Task: estimate the HSE06 result for a bromine-for-oxygen substitution in baddeleyite-type HfO2 (on the O site with 3 Hf neighbours at a mean 2.08 Å, net spin 0 μB at charge +5 and 1 μB at charge +4) (remark: it has rearranged away from the named sites; one charge is never the lowest (negative U); an unsure charge correction; such energies were too low in their lab check).
Answer: vertical emission energy if radiative (electron capture at charge +5) 3.31 eV

Task: estimate the GGA-PBEsol result for interstitial S in Cu (Fm-3m) (remark: not checked against measurements; may not be converged with the cell's size).
Answer: formation energy relative to that of S's most stable site 2.09 eV

Q: What does RPBE//r2SCAN+rVV10 give for the reaction O-H* + O-Zr(NMe2)3* → (O)2Zr(NMe2)2* + HNMe2 (later ligand exchange; following O-H* + Zr(NMe2)4 → O-Zr(NMe2)3* + HNMe2; the grafted Zr is bonded to one O of the surface) on non-crystalline SiO2 with 4.1 surface OH per nm² (1.45 nm² cell) (remark: r2SCAN+rVV10 missed its lab check on barriers; may be largely strain; one patch of a glass that a learned potential made)?
A: The activation barrier is 0.31 eV.

Task: estimate the optB88-vdW//rev-vdW-DF2 result for the reaction MoCpN(CO)2* → MoCp(CO)2* + N* on Mo(110) (remark: this method puts whole depositions too far uphill).
Answer: reaction energy (each species adsorbed separately) 0.27 eV

Task: estimate the ωB97M-V//ωB97X-D3(BJ) result for the gas-phase dissociative electron attachment e⁻ + MoO2(NEtMe) → MoO(NEtMe) + O⁻ (remark: not checked against measurements).
Answer: thermochemical threshold energy at 0 K 5.01 eV

Task: estimate the PBE0-D3(BJ) result for the gas-phase reaction [LuF3]2 → 2 LuF3 (remark: not checked against measurements).
Answer: dissociation enthalpy at 298 K 262.7 kJ/mol and reaction entropy at 298 K and 1 bar 183 J/(mol K)

Q: What does RPBE//rev-vdW-DF2 give for the reaction Sc(acac)3* + H* → Sc(acac)2* + Hacac* on Al/Sc-terminated Al3Sc(111) (Hacac: acetylacetone (enol), acac: acetylacetonate) (remark: DFT didn't follow the whole path)?
A: The activation barrier from the separately adsorbed reactants is 1.81 eV.

Task: estimate the binary-encounter-Bethe (BEB) theory on Hartree-Fock orbitals with an ωB97M-V threshold result for gaseous VF3 (name: vanadium trifluoride) (remark: not checked against measurements; Hartree-Fock's electronic state may differ from DFT's).
Answer: total electron-impact ionization cross section at 12 eV 0.0275 Å², total electron-impact ionization cross section at 15 eV 0.0912 Å², total electron-impact ionization cross section at 20 eV 0.618 Å², total electron-impact ionization cross section at 30 eV 2.37 Å², total electron-impact ionization cross section at 50 eV 4.28 Å² and total electron-impact ionization cross section at 70 eV 5.17 Å²

Q: What does HSE06 on r2SCAN geometries give for an H atom (of a hydroxyl; nearest O at 0.968 and 2.62 Å; its O has Zn at 2.06 Å (which has 3 O), In at 2.27 Å (6 O), In at 2.34 Å (6 O)) at interstitial H (charge -1; as a hydroxyl; nearest metals Zn at 2.3 Å, In at 2.6 Å, Ga at 2.7 Å, In at 2.8 Å and Ga at 2.8 Å) in non-crystalline In–Ga–Zn oxide with [In]:[Ga]:[Zn] = 1:1:4 (remark: such values missed their lab check, which had only other elements; a learned potential made the glass; it may ionize in a larger cell; metals trap two of the electrons, and in HSE06 such forms are almost never as stable as charge +1)?
A: The quadrupole coupling C_Q of ²H is 0.297 MHz and the field-gradient asymmetry η is 0.02.

Task: estimate the r²SCAN result for an In atom (bonded to 6 O; 3.42 Å from the defect) at an O vacancy (charge +2; the missing O was bonded to 2 In and 2 Zn; nearest metals In at 2.0 Å, Zn at 2.4 Å, In at 2.7 Å, Zn at 2.8 Å and In at 3.4 Å) in amorphous In-Ga-Zn oxide (In:Ga:Zn = 4:1:1) (remark: not checked against measurements; a learned potential made the glass; includes a lasting rearrangement of the glass; without the cell's charged background, about 0.2 eV higher per unit of positive charge; with the core hole its sign may differ).
Answer: initial-state In 1s binding-energy shift (relative to its element's mean in the defect-free film) 0.03 eV and initial-state In 1s binding-energy shift (relative to the same atom without the defect) -0.11 eV

Q: What does rev-vdW-DF2//r2SCAN+rVV10 give for H2O on a Si(100)-(2×1) slab whose dimer atoms each carry one Cl (coverage 0.85 per nm², intact) (remark: not checked against measurements)?
A: The adsorption energy (negative if bound) is -0.32 eV.

Task: estimate the ωB97M-V/SMD//B3LYP-D4 result for the OH⁻-induced splitting of the Si–N bond of the water-solvated silicon nitride cluster Si(NH2)2(OH)-NHSiH3 (3 further explicit waters, etchant at 1 mol/L, associative path) (remark: this method missed its lab check; ωB97M-V's Si-N barriers are far below those from measured etch rates).
Answer: gas-phase electronic part of the Gibbs energy barrier at 25 °C 48.5 kJ/mol, continuum solvation part of the Gibbs energy barrier at 25 °C -0.1 kJ/mol, zero-point part of the Gibbs energy barrier at 25 °C -0.5 kJ/mol, thermal enthalpy part of the Gibbs energy barrier at 25 °C -7.9 kJ/mol and entropic (-TΔS) part of the Gibbs energy barrier at 25 °C 19.0 kJ/mol

Task: estimate the ωB97M-V//ωB97X-D3(BJ) result for gaseous BClBr2 (name: dibromochloroborane).
Answer: B 2p share of the extra electron's orbital in the relaxed anion 38 %, Br 4p share of the extra electron's orbital in the relaxed anion 20 %, B 2s share of the extra electron's orbital in the relaxed anion 18 %, Cl 3p share of the extra electron's orbital in the relaxed anion 9 %, share of the extra electron's orbital in the relaxed anion that lies outside the free atoms' occupied shells 14 % and root-mean-square radius of the extra electron's orbital in the relaxed anion 1.9 Å

Task: estimate the r2SCAN-D4//ωB97X-D3(BJ) result for the gas-phase dissociative ionization e⁻ + AlH2(NMe3) → AlH2 + NMe3⁺ + 2 e⁻ (remark: not checked against measurements).
Answer: thermochemical threshold energy at 0 K 8.69 eV

Q: What does scalar-relativistic r2SCAN give for the Ge–La pair (neutral atoms, isolated) (lowest electronic state found, the interaction energy over the bare nuclei's repulsion) (remark: not checked against measurements; r2SCAN's free La atom has a configuration that isn't the lowest in CCSD(T))?
A: The screening function (1 Å apart) is 0.00761, the screening function (1.1 Å apart) is 0.00556, the screening function (1.2 Å apart) is 0.00408, the screening function (1.3 Å apart) is 0.00297, the screening function (1.4 Å apart) is 0.00212 and the screening function (1.5 Å apart) is 0.00148.

Task: estimate the PBEsol (partly with r2SCAN force constants) + T-matrix and Boltzmann transport result for a magnesium-for-gallium substitution in α-GaN (charge -1, no free-carrier scattering, 1e20 defects/cm³, averaged over directions) (remark: the same calculation in r2SCAN missed its lab check on dopants that give free carriers).
Answer: lattice thermal conductivity at 300 K (with only the defect's mass change) 164 W/(m K)